Within DD-RSH-CAM, Li_Al in cubic lithium aluminum nitride (space group Ia-3, cubic) is found to have a (4+/3+) charge transition level above the VBM of 0.32 eV, a (4+/3+) charge transition level below the CBM of 4.84 eV, a (0/-) charge transition level above the VBM of 1.55 eV, a (0/-) charge transition level below the CBM of 3.61 eV, a (-/2-) charge transition level above the VBM of 2.20 eV and a (-/2-) charge transition level below the CBM of 2.96 eV. Within r2SCAN, the (110) facet of monoclinic strontium metatantalate (space group C2/m, monoclinic) (top layer O, then O and Ta) is found to have a surface energy γ of 0.89 J m⁻². Hf at infinite dilution in orthorhombic ScNbB4 (scandium niobium boride) (space group Immm, orthorhombic) was studied in r2SCAN (remark: it replaces Nb; with a chemical potential of -2.84 eV for the replaced atom), where its heat of solution ΔH_sol from the pure element equals -3.41 eV. The (001) facet of monoclinic C8HN4O2Rb (space group P21/c, monoclinic) (top layer N, then C, from the bulk band edges) was studied in HSE06, where its IP equals 7.02 eV. V_Br in tetragonal copper(I) tetrabromoaluminate (space group P-42c, tetragonal) was studied in DD-RSH-CAM, where its (+/0) charge transition level above the VBM equals 3.28 eV, its (+/0) charge transition level below the CBM equals 2.83 eV, its (0/-) charge transition level above the VBM equals 3.35 eV and its (0/-) charge transition level below the CBM equals 2.77 eV. The (001) facet of monoclinic intermetallic Y5Al4 (space group C2/m, monoclinic) (top layer Al, then Y) was studied in r2SCAN, where its E_vac − EF equals 3.38 eV. Mg on Ga's site in GaF3 (space group R-3c) was studied in r2SCAN with HSE06 band edges (remark: further charges may be stable), where its zero-phonon line energy E_ZPL for capture of an electron by the defect with charge 0 equals 4.72 eV, its E_rel (e⁻ capture at q = 0) equals 2.22 eV, its mean phonon energy Eph for capture of an electron by the 0 charge state equals 42 meV, its lower-bound Huang-Rhys factor for capture of an electron by the defect with charge 0 equals 53.1, its classical electron capture barrier for charge state 0 equals 0.71 eV and its photoluminescence peak energy for radiative recombination of a conduction-band electron with the defect in charge state 0 equals 2.51 eV. Within r2SCAN, the (0001) facet of hexagonal intermetallic PrAgPb (space group P63mc, hexagonal) (top layer Ag, then Pb and, on the other side, top layer Pr, then Pb) is found to have a mean surface excess energy per unit area of 1.17 J m⁻² and an isotropic part of the mean tensile surface stress of 0.2 N/m. Within HSE06, a random mixed crystal of AgInSe0.5Te1.5 (space group I-42d, tetragonal) is found to have a theoretical band gap of 0.91 eV. Gd and Mo on each other's sites in Gd2Mo2O7 (space group I41/a) (charge: 0) was studied in r2SCAN+U, where its site-exchange energy for two neighboring atoms equals 2.48 eV. Ba at infinite dilution in cubic ordered Hf0.125Ti0.875N (space group Fm-3m, cubic) was studied in r2SCAN (remark: it replaces Ti; with a chemical potential of -2.13 eV for the replaced atom), where its heat of solution ΔH_sol from the pure element equals 5.87 eV. Zr on Y's site in CsYCdSe3 (space group Cmcm) was studied in r2SCAN+rVV10 with HSE06 band edges, where its unpaired electron count at charge +1 equals 0.00, its unpaired electron count at charge 0 equals 1 and its unpaired electron count at charge -1 equals 2. Within r2SCAN, the F_i–Sn_In complex in bixbyite indium(III) oxide (remark: Sn_In–F_i(+1) is lower with its parts further apart; F_i can rearrange into a lower defect) is found to have a binding energy of the complex (isolated defects minus complex) for Sn_In (q = +1) + F_i (q = 0) -> (Sn_In–F_i) (q = +1) of 0.15 eV. Within r2SCAN+U, tetragonal BiFeO4 (bismuth iron oxide) (space group I41md, tetragonal) is found to have a ΔEf of -1.26 eV/atom. V_Mo in 2H-molybdenum diselenide was studied in HSE06 (remark: The perfect crystal gains by a distortion that a defect or a carrier set off in another calculation, so it is probably unstable at 0 K, and these numbers are for the undistorted form), where its (+/0) charge transition level above the VBM equals 0.14 eV, its (+/0) charge transition level below the CBM equals 1.33 eV, its (0/-) charge transition level above the VBM equals 0.46 eV, its (0/-) charge transition level below the CBM equals 1.01 eV, its (-/2-) charge transition level above the VBM equals 1.14 eV and its (-/2-) charge transition level below the CBM equals 0.34 eV. A self-trapped electron polaron in rhombohedral CaSc2TiO6 (calcium scandium titanium oxide) (space group R3, rhombohedral) was studied in r2SCAN, where its energy gain of the trapped state over the delocalized state equals 0.83 eV, its energy level below the conduction band minimum equals 1.82 eV and its strain energy of the distorted lattice equals 0.99 eV.